cubic NiSi2 (Fm-3m), Ti-on-Ni substitution by r2SCAN (remark: not checked against measurements; the real crystal may never be dilute in its defects; only metastable, as the same atoms are lower as a pair) -> formation energy relative to that of Ti's most stable site (extreme Si-rich limit, where a native defect costs no energy) 0.18 eV